Calculated properties

1. 4H-SiC, Cr at the Si position, 4H polytype, charge 0, spin 1, on the quasi-cubic site of Si, about C3v symmetry, nucleus: C with 3 Si at 1.87 to 1.88 Å and 1 Cr at 1.94 Å, 1.94 Å from the atom with the most spin, mean of 3 alike: DD-PBE0 on HSE06 geometries isotropic ¹³C hyperfine coupling a -19.3 MHz, axial ¹³C hyperfine coupling b (A∥ = a + 2b) -1.19 MHz, net spin on the atom (in its Voronoi cell) -0.053 electrons
2. W(110)/m-HfO2(010)/W(110) (+5.6 O/nm²), O atom (bonded to 4 Hf at 2.12 to 2.25 Å; 4.4 Å into the monoclinic HfO2(010) from the electrode's outer plane) in a stack: LAK ΔSCF on r2SCAN geometries (remark: atoms' shifts narrowly missed their lab check; one small model of the interface; the oxide's binding energies are probably too high) core-level O 1s binding energy (from the Fermi level, calibrated to one measured line) 531.38 eV
3. amorphous multicomponent oxide with In, Ga and Zn cations in a mole ratio of 1:2:1, O atom (bonded to 2 In and 1 Ga; 2.96 Å from the defect) at interstitial H (charge -1; as a hydroxyl; nearest metals In at 2.5 Å, In at 2.6 Å, In at 2.6 Å, Ga at 2.9 Å and In at 3.0 Å): LAK on r2SCAN geometries (remark: such values missed their lab check; a learned potential made the glass; it may ionize in a larger cell; metals trap two of the electrons, and in HSE06 such forms are almost never as stable as charge +1; includes a lasting rearrangement of the glass; the sign means little, as η is near 1) quadrupole coupling C_Q of ¹⁷O -3.88 MHz
4. glassy InGaZnO4, O atom (bonded to 2 In, 1 Ga and 1 Zn; 2.90 Å from the defect) at interstitial H (charge +1; as a hydroxyl; nearest metals Zn at 2.3 Å, Zn at 2.3 Å, Zn at 2.6 Å, Zn at 2.6 Å and In at 2.8 Å): LAK on r2SCAN geometries (remark: such values missed their lab check; a learned potential made the glass) quadrupole coupling C_Q of ¹⁷O -1.98 MHz
5. SiO2 (P3121), α-quartz structure, in shear on (11-20) along [0001], other stresses relaxed: r2SCAN meta-GGA (remark: the indices depend on the axes' setting, which may be turned 180° about c from the usual one) shear modulus (at small strain) 50 GPa
6. Si0.5Ge0.5(100)-(2×1), with one H on each dimer atom, after replacing 1.6 H per nm² by F, 1.23 nm² slab cell: HSE06//r2SCAN+rVV10 (remark: one random arrangement of the alloy; r2SCAN+rVV10 missed its lab check on level shifts) shift of the vacuum level from the unmodified surface (against the potential deep in the slab) 0.38 eV
7. bare ruthenium(0001), reaction [C5H14NSi]* + Ta(NtBu)(NMe2)3 → NMe2* + [C5H14NSi]Ta(NtBu)(NMe2)2* (Ta(NtBu)(NMe2)3 = (tert-butylimido)tris(dimethylamido)tantalum) at a full inhibitor layer of (dimethylamino)trimethylsilane (bound by SiMe3(NMe2) → SiC5H14N* + ½ H2; 1.9 per nm²), 1.57 nm² supercell, gas pressure 10 Pa: transition-state theory on rev-vdW-DF2//r2SCAN+rVV10 (remark: not checked against measurements; from a constrained structure, not a true saddle; with estimated vibrations) log10 of the rate constant of the reaction from the adsorbed state in s⁻¹ (250 °C) -16.6
8. a single Ag adatom on Si(100)-(2×1), with one H on each dimer atom: transition-state theory on HSE06//r2SCAN+rVV10 with r2SCAN+rVV10's prefactor (remark: the same calculation in r2SCAN+rVV10 missed its lab check on barriers; it lies within the top layers, so is no ordinary adatom) rate per path of hopping in the second easiest direction (25 °C) 9000 s⁻¹, rate per path of hopping in the second easiest direction (100 °C) 400000 s⁻¹, rate per path of hopping in the second easiest direction (250 °C) 3.1e+07 s⁻¹, rate per path of hopping in the second easiest direction (400 °C) 3.4e+08 s⁻¹
9. a free-standing (100) film of 8 cation layers cut from tetragonal (P42/nmc) HfO2, indexed on a 3.6 × 3.6 × 5.2 Å cell, with 1 H2O taken up on each face per 37 Å² cell: r2SCAN+rVV10 (remark: not checked against measurements; it may have no barrier to the lower form; sensitive to the arrangement of H; only metastable) mean bond length in cation layer 7 (counted from the face with the higher vacuum level) 2.155 Å, mean bond length in cation layer 8 (counted from the face with the higher vacuum level) 2.082 Å
10. CH2NH2 adsorbed on Mo(110): r2SCAN+rVV10//rev-vdW-DF2 (remark: the same calculation in rev-vdW-DF2 missed its lab check) formation energy (against CH4(g), NH3(g) and H2(g)) -0.09 eV
11. bare TiN(100) versus amorphous SiO2 with 4.1 OH per nm², initial uptake of tricarbonyl(trimethylenemethane)ruthenium after the inhibitor pyridine (100 Pa; a layer with a one-molecule gap in each cell wherever it stays), precursor at 10 Pa: transition-state theory on optB88-vdW//r2SCAN+rVV10 (no better than guessing on published processes) (remark: r2SCAN+rVV10 missed its lab check on sticking probabilities; first steps on ideal surfaces, not a film's selectivity; one patch of a glass that a learned potential made; the limits are for a further step that takes 1 s or no time; the reference surface relaxed to a lower form; the slab has a lower form; this approach missed its lab check on selectivity; uptake on TiN(100) may be too low) lower limit of log10 of the uptake rate on TiN(100) over that on SiO2 (250 °C) -14.7, lower limit of log10 of the uptake rate on TiN(100) over that on SiO2 (350 °C) -14.2, upper limit of log10 of the uptake rate on TiN(100) over that on SiO2 (250 °C) -11.3, upper limit of log10 of the uptake rate on TiN(100) over that on SiO2 (350 °C) -7.6
12. gas-phase reaction Rh(acac)3 → Rh(acac)2(CH3) + CH3C(O)CHCO, acac: acetylacetonate: r2SCAN+rVV10//PBE0-D3(BJ) (remark: the same calculation in ωB97M-V missed its lab check on main-group barriers; a bond opens before this saddle, over an unknown barrier) activation enthalpy at 298 K (one step) 224.5 kJ/mol